DFT results

According to r²SCAN, neutral v_{In} (site 3 of 4) in In4O3Te3 [P1] (30-site supercell) has a density of states within about 0.4 eV of the Fermi energy of 0.185 states/eV per atom.
According to PET-OMat-S (machine-learned potential), Co_{Si} (site 3 of 11) in GeSi11 [P3m1] (on 1 of 33 sublattice sites) has an energy of substitution of 1.89 eV.
At the DFT-LDA level, Ga4NAs3 [Cm] shows a density of states within about 0.4 eV of the Fermi energy of 0.074 states/eV per atom.
According to vdW-DF-cx, the (100) surface of TiZrO4 [P-421m] (9.5 Å film) has an ionisation energy of 7.26 eV.
According to GGA-PBEsol, a neutral Cr vacancy in TaMo2CrN4 [P3m1] (32-atom cell, from the pure elements) (remark: doubtful: the cells may be in different spin or electronic states, so their differences needn't come from the stated change) has a formation energy of 0.76 eV.
According to GGA-PBE, a two-dimensional crystal of PtSSe (remark: doubtful) has an electron affinity χ of 4.75 eV.
According to r²SCAN, the (111) surface of fluorite-type Al2Cu [Fm-3m] (6.6 Å film) has a surface energy per unit area of 1.39 J/m2.
At the EAM (force field) level, intermetallic Ta3CoW2Mo3 [R3] shows a G_Hill of 93.69 GPa, a VRH Young's modulus of 245.9 GPa, a highest zone-center phonon frequency of the computed cell of 225.3 cm-1 and an energy of mixing ΔE_mix (reference states: TaWMo and TaCoMo, both in space group P3m1) of -12.59 meV atom⁻¹.
At the GGA-PBE level, a neutral Si vacancy (site 1 of 5) in Sn3Si5 [P1] (32-atom cell, Si-rich) (remark: doubtful: it includes the strain energy of another functional's geometry) shows a formation energy of -0.35 eV.
At the GGA-PBEsol level, B2 FeRh shows an E_form of 0.00 eV/atom.
According to GGA-PBE, the (010) surface of Ta3B4 [Immm] (8.2 Å film) (remark: doubtful: it includes the strain energy of another functional's geometry) has a surface energy per unit area of 3.70 J/m2.
At the SevenNet-0 (machine-learned potential) level, the magnesium cadmium oxide MgCd5O6 [Cm] shows an E_form of -1.29 eV/atom.
According to DFT-LDA, B6P5N [P31m] (remark: doubtful: it includes the strain energy of another functional's geometry) has an E_form of -0.48 eV/atom.
At the r2SCAN+rVV10 level, Al_{Zn} in ZnSb2O4 [P42/mbc] (on 1 of 4 sublattice sites) shows a calculated largest energy gap near the Fermi level of 2.209 eV and a calculated HOMO-LUMO gap of 0.000 eV.
According to MS2, a (11-20)-oriented surface of ordered NiP0.5As0.5 [P-6m2] (7.0 Å slab) has a WF of 5.10 eV.
According to WC, neutral v_{Ti} (6-fold site) in Ti4BNS2 [P-3m1] (32-site supercell) has a density of states within about 0.4 eV of the Fermi energy of 0.420 states/eV per atom.